Calculated properties

At the HSE level, substitutional F on the O site neighboring substitutional Ba on the Hf site in m-HfO<sub>2</sub> (charge 0, spin 1/2, on the O site with 3 Hf at a mean 2.08 Å, about C1 symmetry, nucleus: Hf with 7 O at 2.00 to 2.76 Å, 2.76 Å from the atom with the most spin) (remark: this charge is never the stable one; the isotropic part lacks core polarization) shows a ¹⁷⁷Hf isotropic hyperfine parameter a<sub>iso</sub> of -15.2 MHz and a ¹⁷⁷Hf anisotropic hyperfine parameter b (A∥ = a + 2b) of 0.34 MHz.

According to r2SCAN on HSE06 geometries, an interstitial H atom neighboring substitutional La on the Zr site in ordered Hf<sub>0.5</sub>Zr<sub>0.5</sub>O<sub>2</sub> (Pc) (polar orthorhombic phase, Hf and Zr in alternate (001) planes, charge +1, spin 1/2, about C1 symmetry, nucleus: Hf with 7 O at 2.01 to 2.28 Å, 4.01 Å from the atom with the most spin) (remark: a lower, rearranged state exists; the isotropic part lacks core polarization) has a ¹⁷⁷Hf isotropic hyperfine parameter a<sub>iso</sub> of 13.6 MHz and a ¹⁷⁷Hf anisotropic hyperfine parameter b (A∥ = a + 2b) of 5.01 MHz.